the gas-phase protolysis Ga(CH3)3 + N2H4 → Ga(NH2NH)(CH3)2 + CH4 by ωB97X-D3(BJ) => singlet TS entropy relative to isolated reactants (T = 298 K, p = 1 bar) -158.9 J/(mol K), ΔE$_{ZPE}$ (singlet TS minus separated reactants) -5.5 kJ mol⁻¹
Si(001)-(2×1) surface terminated with hydrogen except at the reaction site, band of the symmetric B-H stretch of BH2 bonded to Ge and Si (one mode per cell) at the reacting site after the step B2H6(g) → BH3* + BH3(g) (at the two atoms of one dimer (bare Si and bare Ge)), 2.4 nm² cell by DFT-PBEsol (remark: the product may have lower forms) => average bond length for the stretching mode 1.208 Å